First-principles data

Q: What does transition-state theory on optB88-vdW//r2SCAN+rVV10 give for tris(dimethylamino)silane adsorbed on a full inhibitor layer of butanethiol (bound by BuSH → C4H9S* + ½ H2; 6.1 per nm²) on clean (111) surface of copper (1.48 nm² supercell) (remark: not checked against measurements; with estimated vibrations)?
A: The log10 of the rate constant of molecular desorption in s⁻¹ (150 °C) is 12.0.

Task: estimate the transition-state theory on rev-vdW-DF2//r2SCAN+rVV10 result for H2 adsorbed on TiN(111), with a full layer of O in the places of the next N, and H on one O in three, carrying the product of O-H* + MoCp2H2 → O-MoH(C5H5)2* + H2 (0.93 nm² supercell) (remark: not checked against measurements; the precursor's own reaction is doubtful; the reference surface relaxed to a lower form).
Answer: log10 of the rate constant of molecular desorption in s⁻¹ (450 °C) 13.1

Task: estimate the transition-state theory on HSE06-D3(BJ)//r2SCAN+rVV10 result for N2H4 adsorbed on a full inhibitor layer of acetic acid (bound by AcOH + OH* → C2H3O2* + H2O; 0.7 per nm²) on methylated amorphous SiO2 with 2.8 Si-CH3/nm² and 1.4 OH/nm² (model of SiOCH) (1.45 nm² supercell) (remark: r2SCAN+rVV10 missed its lab check on layers' densities and losses; one patch of a glass that a learned potential made; the slab may have a lower form).
Answer: log10 of the rate constant of molecular desorption in s⁻¹ (150 °C) 12.6

Task: estimate the transition-state theory on rev-vdW-DF2//r2SCAN+rVV10 result for tetrakis(dimethylamido)hafnium adsorbed on a full inhibitor layer of CF3C2H4SH (bound by CF3C2H4SH + OH* → C3H4SF3* + H2O; 3.3 per nm²) on amorphous HfO2 with 6.7 OH/nm² (1.19 nm² supercell) (remark: not checked against measurements; one patch of a glass that a learned potential made; with estimated vibrations).
Answer: log10 of the rate constant of molecular desorption in s⁻¹ (150 °C) 12.2